Calculated properties

Formula & Symmetry & Theory & Remark & Result \\
\hline
tetragonal NdMn$_2$Ge$_2$ & I4/mmm, no. 139 & DFT (r2SCAN) & metallic, and in good metals electrons carry most of the heat & bulk-to-shear modulus ratio 1.49; longitudinal sound velocity v$_L$ 4.74 km s⁻¹; speed of sound (transverse waves) 2.82 km s⁻¹; mean sound velocity v$_m$ 3.13 km s⁻¹; T$_D$ 349 K; minimum phonon thermal conductivity 0.81 W m⁻¹ K⁻¹ \\
C5H8CuO5 & P21/c & r2SCAN+rVV10 & - & elastic modulus c$_{11}$ 25.9 GPa; elastic modulus c$_{12}$ 10.7 GPa; elastic modulus c$_{13}$ 14.1 GPa; elastic modulus c$_{22}$ 75.6 GPa; elastic modulus c$_{23}$ 25.5 GPa; elastic modulus c$_{33}$ 48.9 GPa \\
Na2Co2TeO6 & C2/m & r2SCAN+U & - & average volume per atom 12.0 Å^3/atom \\
ZnBe2Cl6 & C2/c & DFT (r2SCAN) & - & electron effective mass 0.77 m₀ \\
rhombohedral CeOsP$_2$ & R$\bar{3}$m, no. 166 & DFT (r2SCAN) & - & valence-band separation E$_{v1}$ − E$_{v2}$ 0.32 eV \\
monoclinic C$_8$H$_{10}$FN$_3$O$_5$ & P2$_1$, no. 4 & r2SCAN+rVV10 shifted to the HSE06 gap & - & long-wavelength refractive index 1.65; ε$_{inf}$ 2.71; index of refraction n for 589 nm light 1.67; long-wavelength Δn 0.142; birefringence value (Δn) at λ = 589 nm 0.161; Abbe coefficient 35 \\
NaYO2 & C2/c & DFT (r2SCAN) & - & valence-band separation E$_{v1}$ − E$_{v2}$ 0.00 eV \\
Ba4LaIr3O12 & C2/m & DFT (r2SCAN) & - & separation of the two highest valence bands in the VBM spin channel 0.08 eV \\
CsCrNpS4 & P-1 & r2SCAN+rVV10 & - & electron effective mass m$_n$* (density of states) 1.3 m₀; conduction band effective density of states N$_c$ at room temperature 3.7e+19 cm⁻³; CB1–CB2 separation within the CBM spin channel 0.17 eV; energy distance to the bottom of the conduction band of opposite spin 0.95 eV; m$_h$* 3.2 m₀; m*$_{DOS}$,h 3.9 m₀ \\
triclinic BaCuHg$_2$F$_8$ & P$\bar{1}$, no. 2 & r2SCAN+U & - & NN Cu–F separation 1.87 angstrom; NN Hg–F separation 2.28 angstrom; NN Ba–F separation 2.55 angstrom \\
tetragonal Sc$_4$MgRu$_5$ & P4/mmm, no. 123 & DFT (r2SCAN) & - & mean Bader atomic volume of scandium 9.9 Å3; mean Bader atomic volume of magnesium 5.2 Å3; mean Bader atomic volume of ruthenium 23.1 Å3 \\
orthorhombic Ca$_5$PtAu$_2$ & Pbam, no. 55 & DFT (r2SCAN) & - & interband ε$_2$ at 0.5 eV 55; interband ε$_2$ at 0.75 eV 39; interband ε$_2$ at 1 eV 33; interband ε$_2$ at 1.25 eV 29; interband ε$_2$ at 1.5 eV 21; interband ε$_2$ at 2 eV 11 \\
LaUMoO6 & P-31c & r2SCAN+U & - & electron effective mass m$_n$* (density of states) 25 m₀; conduction band effective density of states N$_c$ at room temperature 3.1e+21 cm⁻³; CB1–CB2 separation within the CBM spin channel 0.00 eV; m$_h$* 9.2 m₀; m*$_{DOS}$,h 9.3 m₀; effective valence band density of states (300 K) 7.1e+20 cm⁻³ \\
LiMnTiF6 & P321 & r2SCAN+U & - & net spin moment 0.44 μB/atom \\
cubic MoGa$_4$ & Im$\bar{3}$m, no. 229 & DFT (r2SCAN) & - & g(E$_F$) 0.042 per eV per atom \\
triclinic C$_9$H$_{10}$ClNO$_5$S & P$\bar{1}$, no. 2 & r2SCAN+rVV10 shifted to the HSE06 gap & - & threshold energy for direct absorption of 1 per micrometer 3.16 eV; calculated absorption onset relative to the band gap 0.13 eV; threshold energy for direct absorption of 10 per micrometer 3.74 eV; optical absorption coefficient for vertical transitions at a wavelength of 589 nm 0.00 per μm; maximum theoretical PV efficiency for a 0.5-micrometer-thick absorber (direct absorption only) 2.5 % \\
K2UTcO6 & Fm-3m & DFT (r2SCAN) & - & formation enthalpy -2.52 eV/atom \\
orthorhombic CsBiF$_4$ & Cmcm, no. 63 & DFT (r2SCAN) & - & electron effective mass m$_n$* (density of states) 3.5 m₀; conduction band effective density of states N$_c$ at room temperature 1.7e+20 cm⁻³; energy separation to the next conduction band 0.00 eV; m$_h$* 0.84 m₀; m*$_{DOS}$,h 1.9 m₀; effective valence band density of states (300 K) 6.8e+19 cm⁻³ \\
PbMgCr2O8 & P-3m1 & r2SCAN shifted to the HSE06 gap & - & long-wavelength refractive index 2.11; ε$_{inf}$ 4.44; index of refraction n for 589 nm light 2.20; long-wavelength Δn 0.043; birefringence value (Δn) at λ = 589 nm 0.074; Abbe coefficient 15 \\
orthorhombic PdPtCu$_2$ & Cmmm, no. 65 & DFT (r2SCAN) & - & average Bader charge of Pd -0.19 e; average Bader charge of Pt -0.48 e; average Bader charge of Cu 0.34 e \\
orthorhombic Ca$_3$Au$_2$Zn$_3$ & Cmcm, no. 63 & DFT (r2SCAN) & - & interband ε$_2$ at 3 eV 6.3; interband ε$_2$ at 5 eV 4.2 \\
monoclinic CsTe$_4$ & P2$_1$/c, no. 14 & r2SCAN+rVV10 shifted to the HSE06 gap & - & calculated absorption onset relative to the band gap 0.19 eV; threshold energy for direct absorption of 10 per micrometer 1.30 eV; optical absorption coefficient for vertical transitions at a wavelength of 589 nm 34 per μm; maximum theoretical PV efficiency for a 0.5-micrometer-thick absorber (direct absorption only) 26.6 % \\
Ba2GaSn & P21/m & DFT (r2SCAN) & - & number of 5p electrons per barium atom in filled states 6.0; Ba 5p-band center vs. VBM (occupied states) -14.05 eV; number of 4s electrons per gallium atom in filled states 1.5; Ga 4s-band center vs. VBM (occupied states) -5.57 eV; number of 4p electrons per gallium atom in filled states 2.7; Ga 4p-band center vs. VBM (occupied states) -1.45 eV \\
Fr2AmTe3O12 & R-3m & r2SCAN shifted to the HSE06 gap & - & threshold energy for direct absorption of 1 per micrometer 3.28 eV; calculated absorption onset relative to the band gap 0.06 eV; threshold energy for direct absorption of 10 per micrometer 4.46 eV; optical absorption coefficient for vertical transitions at a wavelength of 589 nm 0.00 per μm; maximum theoretical PV efficiency for a 0.5-micrometer-thick absorber (direct absorption only) 2.0 % \\
CeUCl6 & P-6 & r2SCAN+U & - & m$_e$*[001] 27 m₀ \\
NaDyNiWO6 & P21 & r2SCAN+U & - & number of 5d electrons per dysprosium atom in filled states 1.2; Dy 5d-band center vs. VBM (occupied states) -3.04 eV; number of 3d electrons per nickel atom in filled states 8.2; Ni 3d-band center vs. VBM (occupied states) -2.40 eV; number of 5d electrons per tungsten atom in filled states 3.0; W 5d-band center vs. VBM (occupied states) -4.49 eV \\
tetragonal MgPt$_7$Si$_2$ & I4/mmm, no. 139 & DFT (r2SCAN) & - & Re ε$_r$ at 633 nm wavelength -2.9; imaginary relative permittivity (2nk) at 633 nm 24 \\
orthorhombic BiCdFeO$_4$ & Cmcm, no. 63 & r2SCAN+U & - & separation of the two highest valence bands in the VBM spin channel 0.71 eV \\
SrCa2Ag & Pnma & DFT (r2SCAN) & - & Sr magnetic moment 0.05 μB; Ca magnetic moment 0.03 μB \\
cubic Rb$_3$TaTe$_4$ & I$\bar{4}$3m, no. 217 & r2SCAN+rVV10 & - & average volume per atom 41.6 Å^3/atom \\
tetragonal CaZrBi & P4/nmm, no. 129 & r2SCAN+rVV10 & - & average Bader charge of Ca 1.34 e; average Bader charge of Zr 0.49 e; average Bader charge of Bi -1.83 e \\
CaNi4O8 & R-3m & r2SCAN+U & - & largest local spin moment inside an integration sphere 1.68 μB \\